Simulation summary

According to r²SCAN+rVV10, HgZnS2 (Pna2_1, no. 33) has a K0 of 71 GPa.
At the r2SCAN meta-GGA level, FeH (Fm-3m) shows a density of 6.94 g cm⁻³, a ΔE vs. competing phases of 59 meV per atom, an energy of cohesion of 3.44 eV/atom and a N(EF) of 0.40 per eV per atom.
At the r2SCAN meta-GGA level, Ca2Ag2SiO5 (C2/m, no. 12) shows a formation energy from the elements of -2.25 eV/atom.
According to r²SCAN+rVV10, CdAlSbTe (R3m, no. 160) has a shear elastic modulus of 22 GPa and an elastic modulus (E) of 58 GPa.
According to G₀W₀@HSE06 with spin-orbit coupling, AgGaSn7 (P-43m, no. 215) (start: HSE06) has a classification margin from one-shot GW of 0.63 eV, a signed inversion gap at the G0W0 level (negative when bands are inverted) of -1.15 eV and a lasting inversion energy E_inv at the G_0W_0 level of -0.63 eV.
At the r2SCAN meta-GGA level, Mg3MoN4 (Pmmn) shows a density of 4.63 g cm⁻³, an energy of cohesion of 4.46 eV/atom and a N(EF) of 0.062 per eV per atom.
At the r²SCAN+U level, PrEuTiO4 (Pccn, no. 56) (remark: 4f moments left out; the magnetic order is undecided) shows a net magnetic moment μ of 0.00 Bohr magnetons per atom.
According to r2SCAN meta-GGA, the Co7Ni (211) surface (Fm-3m, no. 225) has a surface formation energy of 2.63 J m-2.
At the r²SCAN+U+rVV10 level, Bi2CoSnO6 (R-3m, no. 166) shows a density of 8.28 g cm⁻³ and a ΔE vs. competing phases of 160 meV per atom.
At the r²SCAN+rVV10 level, CdAlSbSe (R3m, no. 160) shows a density of 4.93 g cm⁻³, a ΔE vs. competing phases of -15 meV per atom and an energy of cohesion of 3.16 eV/atom.
According to r²SCAN+rVV10, Hf2Si3Bi2 (I4/mmm) has a net magnetic moment μ of 0.00 Bohr magnetons per atom.
According to r2SCAN meta-GGA, Ti2MoFe4Sn (P4/mmm, no. 123) has a V/N of 14.0 Å³/atom.